First-principles data

We ran r2SCAN on MgAu$_{2}$ intermetallic (space group I4/mmm) and found that its enthalpy of formation is -0.47 eV atom⁻¹.
When hafnium zirconium nitride (HfZr$_{2}$N$_{3}$) (space group Immm) is calculated with r2SCAN, the enthalpy of formation is -1.92 eV atom⁻¹.
When MgV4Ru5 (space group P4/mmm) is calculated with r2SCAN, the enthalpy of formation is -0.34 eV atom⁻¹.
When lead scandium antimonate (space group Imm2) is calculated with HSE06, the enthalpy of formation is -1.87 eV atom⁻¹.
We ran r2SCAN on titanium vanadium carbide (Ti$_{3}$VC$_{4}$) (space group Cmmm) and found that its enthalpy of formation is -0.87 eV atom⁻¹.
We ran r2SCAN on ordered CuGa$_{0.5}$Al$_{0.5}$Te$_{2}$ (space group I$\bar{4}$) and found that its enthalpy of formation is -0.39 eV atom⁻¹.
When scandium bismuth telluride (Sc$_{4}$Bi$_{3}$Te) (space group Cmmm) is calculated with r2SCAN, the enthalpy of formation is -0.96 eV atom⁻¹.
We ran r2SCAN on Cl$_{48}$InK$_{7}$Rb$_{16}$Rh$_{8}$ (space group P$\bar{3}$m1) and found that its enthalpy of formation is -1.69 eV atom⁻¹.
When barium ruthenium boride (BaRuB) (space group P4/nmm) is calculated with r2SCAN, the enthalpy of formation is -0.31 eV atom⁻¹.
We ran r2SCAN on Sr23Zr4TiO32 (space group Cmmm) and found that its enthalpy of formation is -3.12 eV atom⁻¹.
We ran r2SCAN on gadolinium zirconium nickel arsenide (GdZrNi$_{2}$As$_{2}$) (space group P6$_{3}$/mmc) and found that its enthalpy of formation is -1.11 eV atom⁻¹.
We ran r2SCAN on lanthanum gallium selenide (LaGaSe$_{2}$) (space group P2$_{1}$/m) and found that its enthalpy of formation is -1.57 eV atom⁻¹.
We ran r2SCAN on lanthanum copper silicide (LaCuSi) (space group P6$_{3}$/mmc) and found that its enthalpy of formation is -0.67 eV atom⁻¹.
When BeF$_{48}$P$_{16}$Pd$_{3}$ (space group F$\bar{4}$3m) is calculated with r2SCAN, the enthalpy of formation is -2.37 eV atom⁻¹.
When Fe5Pt3 (space group Cmmm) is calculated with PBEsol, the enthalpy of formation is -0.09 eV atom⁻¹.
We ran r2SCAN on Cu$_{16}$Fe$_{7}$ScSe$_{32}$Sn$_{8}$ (space group I$\bar{4}$2m) and found that its enthalpy of formation is -0.40 eV atom⁻¹.